[mBJ] beta-Co2As2O7 [C2/m]: largest on-site spin moment = 2.831 Bohr magnetons
[HSE06] Ag2BaAs2 [I4/mmm, no. 139] (remark: without LO-TO splitting): highest phonon wavenumber at q = 0 (without LO–TO splitting) = 211 cm⁻¹